Calculated properties

Task: estimate the PBE result for a neutral V_Al center (next to 6 Al, 4 Pt and 4 Ru) in tetragonal Al5NiPt2Ru2 (No. 99) (40-atom simulation cell, with respect to the elemental phases).
Answer: formation energy 2.98 eV

Task: estimate the r2SCAN result for a neutral V_Na center in tetragonal F2HNa (No. 140) (32-atom host supercell).
Answer: net spin moment of the cell 1 μB and largest spin moment on one atom 0.092 μB

Task: estimate the PET-OMat-S (machine-learned potential) result for HfTa3Si4 (Pmm2).
Answer: volume 16.6 Å³ per atom

Q: What does PBE give for a Te_Br center in cubic ordered LiBr0.75Cl0.25 (No. 221) (substituted fraction x = 1/12)?
A: The net spin moment of the cell is 0.997 μB and the largest spin moment on one atom is 0.394 μB.

Q: What does r2SCAN give for rhombohedral AsIn2N (No. 160)?
A: The density of states within about 0.2 eV of the Fermi level is 0.163 states/eV per atom.

Task: estimate the PBEsol result for the (001) surface of rock-salt VC (Fm-3m) (6.2 Å film).
Answer: mean distance to the nearest neighbour 1.997 Å, distance between the film's outermost nuclei 4.228 Å and shortest distance between two atoms 1.929 Å

Task: estimate the PBE result for the tetragonal AlN3Sc2 (001) surface (No. 139) (19.5 Å thick layer).
Answer: ionization potential 3.06 eV

Task: estimate the PBE result for the orthorhombic GeNi (100) surface (No. 62) (10.8 Å thick layer).
Answer: density of states within about 0.2 eV of the Fermi level 0.460 states/eV per atom

Q: What does PW91 give for a Pb_Li center in tetragonal LiO2Ti (No. 141) (doped with 12.5% lead)?
A: The density of states within about 0.4 eV of the Fermi level is 0.410 states/eV per atom.

Q: What does PBE+D3(BJ) give for Cl substituting for Se (site 4 of 4) in Sn3S2Se4 (P3m1) (1 in 16)?
A: The lattice constant a is 3.784 Å, the lattice constant c is 17.92 Å, the mean distance from the doped site to its 3 nearest neighbours is 2.782 Å and the change in volume per atom is -0.291 %.

Experimentally, Si2W (I4/mmm) has a work function of 4.62 eV.
Task: estimate the optB88-vdW result for the C11b Si2W (110) surface (9.0 Å thick layer).
Answer: work function 4.52 eV

Task: estimate the PBEsol result for Nb substituting for Re in Li2IrReO6 (R3) (1 in 4).
Answer: lattice constant a 5.069 Å, lattice constant c 13.39 Å, mean distance from the doped site to its 6 nearest neighbours 1.966 Å and change in volume per atom 0.858 %

Task: estimate the r2SCAN result for a neutral N_i center in hexagonal NW (No. 186) (tungsten-rich, 36 atoms/cell) (remark: doubtful: it includes the strain energy of another functional's geometry).
Answer: formation energy 1.14 eV

Task: estimate the PBEsol result for the orthorhombic GeN2Zn (100) surface (No. 33) (13.8 Å thick layer).
Answer: electron affinity 4.55 eV

Task: estimate the PBEsol result for the (110) surface of B2 CoAl (Pm-3m) (10.0 Å film).
Answer: surface energy 2.41 J/m²

Task: estimate the PBEsol result for cubic Fe4GdSc (No. 216) (remark: not the ground state).
Answer: lattice constant a 6.987 Å